Computed values

Crystal & Space group & Method & Mean atomic volume [Å³ per atom] \\
\hline
Fr2RbPdF6 & I4/mmm & DFT (r2SCAN) & 20.8 \\
SnCuPtSc & F-43m & DFT (r2SCAN) & 17.0 \\
ordered IrGa0.5Al1.5 & Pmc21 & DFT (r2SCAN) & 14.8 \\
Ru3La2Si5 & P4/mnc & DFT (r2SCAN) & 17.3 \\